Within GGA-PBEsol, HfZr3S8 (P-43m) is found to have a density of 4.921 g/cm³, a mean distance to the nearest neighbour of 2.520 Å, a lattice constant a of 6.207 Å and a mean distance from the S site to its first shell of neighbours of 2.913 Å.
ScYSi2O7 (C2, #5) was studied in GGA-PBEsol, where its density equals 3.770 g/cm³, its mean distance to the nearest neighbour equals 1.728 Å, its lattice constant a equals 6.687 Å, its lattice constant c equals 4.688 Å and its β of the conventional cell equals 101.6 °.
Within r²SCAN, NbHg (Pmma) is found to have a density of 12.80 g/cm³, a mean distance to the nearest neighbour of 2.899 Å, a lattice constant a of 4.814 Å, a lattice constant b of 3.005 Å, a lattice constant c of 5.264 Å and a mean distance from the Hg site to its 12 nearest neighbours of 3.004 Å.
Within GGA-PBEsol, sulfur (S) (Pm-3m, #221) is found to have a density of 3.253 g/cm³, a mean distance to the nearest neighbour of 2.539 Å, a lattice constant a of 2.539 Å and a mean distance from the S site to its 6 nearest neighbours of 2.539 Å. Measurements on S (rhombic α, Fddd) find a density of 2.07 g/cm³ (293 K).
Within GGA-PBEsol, Sn6SSe3Te2 (P3m1, #156) is found to have a density of 6.265 g/cm³, a mean distance to the nearest neighbour of 2.990 Å, a lattice constant a of 4.266 Å, a lattice constant c of 20.79 Å and a mean distance from the Sn site to its first shell of neighbours of 3.016 Å.
HZO (HfZrO4) (P-4m2, #115) was studied in r²SCAN, where its density equals 8.305 g/cm³, its mean distance to the nearest neighbour equals 2.064 Å, its lattice constant a equals 3.582 Å, its lattice constant c equals 5.201 Å and its mean distance from the Zr site to its 4 nearest neighbours equals 2.070 Å.
Within GGA-PBEsol, HgBeS2 (P3m1) is found to have a density of 5.918 g/cm³, a mean distance to the nearest neighbour of 2.194 Å, a lattice constant a of 3.714 Å, a lattice constant c of 6.429 Å and a mean distance from the Be site to its 4 nearest neighbours of 2.185 Å.
lithium auride (LiAu) (R-3m, #166) was studied in GGA-PBE, where its density equals 10.43 g/cm³, its mean distance to the nearest neighbour equals 2.743 Å, its lattice constant a equals 2.955 Å, its lattice constant c equals 12.88 Å and its shortest distance from Au to another atom equals 2.743 Å.
the lithium niobium sulfide LiNbS2 (P-3m1, #164) was studied in GGA-PBEsol, where its density equals 4.330 g/cm³, its mean distance to the nearest neighbour equals 2.464 Å, its lattice constant a equals 3.290 Å and its lattice constant c equals 26.83 Å.
Within GGA-PBE, the aluminum gallium antimonide AlGa3Sb4 (P-43m, #215) (biaxially strained by -2.4% in the (110) plane) is found to have a density of 5.165 g/cm³, a mean distance to the nearest neighbour of 2.649 Å, a shortest distance from Sb to its first shell of neighbours of 2.648 Å, a longest distance from Sb to its first shell of neighbours of 2.680 Å and a strain normal to the (110) plane of 1.529 %.
Within GGA-PBEsol, Zn2Sn2S3Se (P3m1, #156) is found to have a density of 4.358 g/cm³, a mean distance to the nearest neighbour of 2.454 Å, a lattice constant a of 3.813 Å, a lattice constant c of 16.44 Å and a mean distance from the Sn site to its 4 nearest neighbours of 2.899 Å.
lanthanum yttrium oxide (LaYO3) (P3m1, #156) was studied in GGA-PBE, where its density equals 6.032 g/cm³, its mean distance to the nearest neighbour equals 2.356 Å, its lattice constant a equals 3.813 Å, its lattice constant c equals 18.09 Å and its mean distance from the Y site to its first shell of neighbours equals 2.332 Å.
AlAuSeTe (R3m, #160) was studied in GGA-PBEsol, where its density equals 6.584 g/cm³, its mean distance to the nearest neighbour equals 2.481 Å, its lattice constant a equals 4.311 Å, its lattice constant c equals 20.23 Å and its mean distance from the Al site to its first shell of neighbours equals 2.345 Å.
Within GGA-PBE, GeSi7C8 (R3m) is found to have a density of 3.542 g/cm³, a mean distance to the nearest neighbour of 1.901 Å, a lattice constant a of 3.115 Å, a lattice constant c of 61.14 Å and a mean distance from the Ge site to its 4 nearest neighbours of 1.952 Å.
sodium disilicate (Na2Si2O5) (P4/mmm, #123) was studied in GGA-PBE, where its density equals 3.377 g/cm³, its mean distance to the nearest neighbour equals 1.888 Å, its lattice constant a equals 3.439 Å, its lattice constant c equals 7.572 Å and its mean distance from the Si site to its 5 nearest neighbours equals 1.745 Å. In the lab, Na2Si2O5 (phase not stated) shows a density of 2.496 g/cm³.
Within GGA-PBEsol, PbZnTe2 (R3m) is found to have a density of 6.190 g/cm³, a mean distance to the nearest neighbour of 2.740 Å, a lattice constant a of 4.337 Å, a lattice constant c of 26.08 Å and a mean distance from the Pb site to its 4 nearest neighbours of 3.142 Å.
Within r²SCAN, Ca2Mn2O5 (Pbam) (remark: not the ground state) is found to have a density of 4.320 g/cm³, a mean distance to the nearest neighbour of 2.003 Å, a lattice constant a of 5.413 Å, a lattice constant b of 10.14 Å, a lattice constant c of 3.780 Å and a mean distance from the Mn site to its 5 nearest neighbours of 1.928 Å.
the Mn-Pt-Ag-Pb compound MnPtAgPb (P-42m, #111) was studied in GGA-PBEsol, where its density equals 13.17 g/cm³, its mean distance to the nearest neighbour equals 2.832 Å, its lattice constant a equals 6.952 Å and its lattice constant c equals 5.898 Å.
Within PBE+D3(BJ), the tungsten zirconium selenide WZrSe4 (P-6m2, #187) is found to have a density of 7.471 g/cm³, a mean distance to the nearest neighbour of 2.611 Å, a lattice constant a of 3.455 Å, a lattice constant c of 12.71 Å and a mean distance from the Zr site to its 6 nearest neighbours of 2.652 Å.
Within rev-vdW-DF2, the cadmium zinc oxide CdZnO2 (P4/mmm, #123) is found to have a density of 7.094 g/cm³, a mean distance to the nearest neighbour of 2.122 Å, a lattice constant a of 3.976 Å, a lattice constant c of 3.107 Å and a mean distance from the Cd site to its 4 nearest neighbours of 2.523 Å.
Within GGA-PBEsol, the Nb-Ta-Ga compound NbTaGa6 (C2/m, #12) is found to have a density of 9.242 g/cm³, a mean distance to the nearest neighbour of 2.676 Å, a lattice constant a of 9.464 Å, a lattice constant b of 3.786 Å, a lattice constant c of 7.574 Å and a β of the conventional cell of 113.6 °.
Ag2S (Fm-3m) was studied in GGA-PBEsol, where its density equals 7.268 g/cm³, its mean distance to the nearest neighbour equals 2.639 Å, its lattice constant a equals 6.095 Å and its mean distance from the S site to its 8 nearest neighbours equals 2.639 Å. In the lab, Ag2S (Fm-3m) shows a density of 6.68 g/cm³ (I, hi-argentite, cubic, 873 K) and a = 6.269 Å (high argentite, cubic).
the Re-Rh compound ReRh3 (P63/mmc, #194) was studied in GGA-PBE, where its density equals 14.52 g/cm³, its mean distance to the nearest neighbour equals 2.679 Å, its lattice constant a equals 5.482 Å, its lattice constant c equals 4.349 Å and its mean distance from the Re site to its 12 nearest neighbours equals 2.710 Å.
Within GGA-PBEsol, TiTlOSe (Pmm2, #25) is found to have a density of 6.505 g/cm³, a mean distance to the nearest neighbour of 2.311 Å, a lattice constant a of 3.360 Å, a lattice constant b of 3.374 Å and a lattice constant c of 7.818 Å.